Calculated properties

* Th3P4-type trihafnium tetranitride, (110) in-plane biaxial strain of +3%, no out-of-plane cell relaxation: GGA-PBEsol energy relative to the unstrained cell 29.72 meV/atom, mean in-plane stress, positive in tension 13.07 GPa